First-principles data

Within DFT-r2SCAN, a film, in (001) orientation, of ScIrAl2 (about 14 Å thick (on the ordered crystal's own axes), with Si for the outermost Al) is found to have a vacuum work function of 4.6 eV.

The (101) facet of tetragonal Y6In3O2 (space group I4/mmm) (13.7 Å film) was studied in DFT-PBEsol, where its vacuum work function equals 2.8 eV.

Within AM05, the (311) facet of L12 FePd3 (space group Pm-3m) (3.5 Å film) is found to have a vacuum work function of 4.3 eV.

An atomically thin sheet of orthorhombic TaNi2Te2 (space group Pnma) (1 layer) was studied in DFT (LDA), where its vacuum work function equals 4.5 eV.

The (001) surface of BaRh4Sn6 (space group I-42m) (4.8 Å film) was studied in DFT-r2SCAN, where its vacuum work function equals 4.6 eV.

The (001) facet of tetragonal RuRh2 (space group I4/mmm) (22.7 Å film) was studied in r2SCAN+SOC, where its vacuum work function equals 4.8 eV.

The (11-20) facet of hexagonal PtPd (space group P-6m2) (4.1 Å film) was studied in HSE12, where its vacuum work function equals 4.5 eV.

The (010) surface of CeCrS3 (space group Pnma) (7.4 Å film) was studied in rVV10, where its vacuum work function equals 4.5 eV.

Within AM05, the (10-10) facet of hexagonal Zr6SnBi2 (space group P-62m) (6.7 Å film) is found to have a vacuum work function of 3.2 eV.

The (11-20) facet of hexagonal BeHfSi (space group P6_3/mmc) (3.7 Å film) was studied in DFT-r2SCAN, where its vacuum work function equals 4.3 eV.

The (010) facet of orthorhombic Ag2GeSbS4 (space group Pmn2_1) (12.0 Å film) was studied in HISS (remark: doubtful), where its vacuum work function equals 4.7 eV.

The (110) surface of Nb5Mo4Al (space group P4/mmm) (9.1 Å film) was studied in DFT-PBEsol, where its vacuum work function equals 4.6 eV.